Calculated properties

ScBi2FeO6 (R-3) by DFT-r2SCAN -> cell volume per atom 13 Å³ per atom
BAlAs2 (P3m1) by GW (G0W0 from r2SCAN) -> calculated energy band gap 0.9 eV
MnC18N5H16O4 (P-1), +4.5% uniaxial deformation along [001] by mBEEF (remark: doubtful) -> CBM effective mass 3.14 m_0
Hf-Fe-Ir compound Hf3FeIr2 (P4/mmm) by DFT-r2SCAN -> a-axis length 3.224 Å, cell parameter along the c axis 9.713 Å, crystal density 16.04 g/cm3, avg. NN distance rNN 2.772 Å, shortest Hf–neighbor distance in the first coordination shell 2.749 Å, maximum distance from Hf to its first-shell neighbors 3.321 Å
Ni-Cu compound Ni3Cu (Pmm2) by DFT (LDA) -> local orbital moment on the most magnetic species 0.039 μB
ordered Si0.2Ge0.8 (R-3m), under 3 GPa by DFT-HSE06 -> volume change -3.561 %
Mn-Rh compound Mn5Rh (P4/mmm) by optB86b-vdW -> density of states within about 0.2 eV of the Fermi energy 1.588 states/eV per atom, spin polarisation near the Fermi level -23.89 %, largest on-site spin moment 3.465 μB
TiMo2S8 (titanium molybdenum sulfide) (P-3m1), under 3 GPa by HSE06+D3(BJ) (remark: doubtful: the cell's symmetry or starting geometry may have kept it from a lower structure) -> calculated energy band gap 0.0 eV
FePt3Ni12 (P4/mmm), on the lattice of FeCo3Ni12 by DFT-r2SCAN -> calculated energy band gap 0.0 eV
C4H12F4O2Te2Pb2 (P-1), under 4.5 GPa by r2SCAN+rVV10+SOC -> cell volume per atom 10 Å³ per atom
Mo2TiN (molybdenum titanium nitride) (P6_3/mmc) by AM05 -> calculated energy band gap 0.0 eV
Ag4 Al2 Ga1 In1 S8 (Amm2) by DFT-PBEsol -> ΔHf -0.6 eV per atom
HfCo2P2 (hafnium cobalt phosphide) (P-3m1) by PBEsol+DMFT -> maximum PM-phase persistent d-shell moment 0.138 μB, max. d-shell μ_inst 1.378 μB, quasiparticle mass renormalization 1.229
Y2Fe2CGe2 (C2/m) by BEEF-vdW -> ΔHf -0.6 eV per atom
RbTe (rubidium telluride) (Pbam), uniaxial strain ∥ [100]: +2.4%, transverse dimensions constant by DFT-PBEsol -> lowest zone-center optical phonon frequency (negative if imaginary) 18.50 cm^-1
Ti3Se2Te4 (P-6m2) by v2-sregTM -> density of states within about 0.2 eV of the Fermi energy 0.516 states/eV per atom
Ca2B2SiO7 (P-421m) by DFT-r2SCAN -> CBM effective mass 0.58 m_0
As3 Ga6 In1 Sb4 (R3m) by DFT-PBEsol -> ΔHf -0.1 eV per atom
La-Y-Ag compound LaY3Ag2 (P4/mmm), +3.6% uniaxial deformation along [110] by DFT-PBEsol -> cell volume per atom 27 Å³ per atom
Mg-Cu compound Mg2Cu (P4/mmm) by vdW-DF2 -> calculated energy band gap 0.0 eV; vs expt.: Mg2Cu (Fddd): band gap = 0 eV (metallic, no gap)
Ni-Ag-In compound Ni2AgIn4 (R-3m) by DFT-HSE06 -> calculated energy band gap 0.0 eV
La3CuTiS7 (lanthanum copper titanium sulfide) (P6_3) by SevenNet-0 (machine-learned potential) -> GH 20.86 GPa, Hill Young's modulus EH 55.26 GPa, elastic stiffness c11 81.17 GPa, elastic stiffness c12 34.88 GPa, elastic stiffness c13 42.81 GPa, elastic stiffness c33 69.03 GPa
MgPbZn4Te6 (magnesium lead zinc telluride) (P3m1) by GW (G0W0 from r2SCAN) -> calculated minimum direct energy gap 1.969 eV
LiNbN2 (lithium niobium nitride) (R-3m) by PET-OMAD-S (machine-learned potential) -> ΔHf -0.8 eV per atom
Sc-W-Mo compound ScWMo4 (C2/m) by DFT-r2SCAN -> a-axis length 10.19 Å, b 3.176 Å, cell parameter along the c axis 6.382 Å, crystal density 10.39 g/cm3, avg. NN distance rNN 2.715 Å, conventional-cell β 108.4 °
ordered MoS1.75Te0.25 (P3m1) by r2SCAN+D3(BJ) -> elastic stiffness c44 16.86 GPa, isotropic Poisson ratio (VRH) 0.217
PaAsSe (P4/nmm) by WC (remark: doubtful) -> spin polarisation near the Fermi level 17.74 %
B2 Ga1 In2 N5 (R3m) by DFT-PBEsol -> hole effective mass (harmonic mean over directions) 0.365 m_0
Ge1 Lu1 Si1 (Cmcm) by PBEsol+SOC -> density of states within about 0.2 eV of the Fermi energy 0.361 states/eV per atom
LaCsSe2 (lanthanum cesium selenide) (R-3m) by SCAN+rVV10 -> ΔHf -2.1 eV per atom
Zr3ReAl3Si2 (P-62m) by rMS-RPBEl -> ΔHf -0.6 eV per atom
C2 Cr2 N3 Ti3 (I4mm), under 8 GPa by DFT-PBEsol -> net magnetization 0.3 μ_B/atom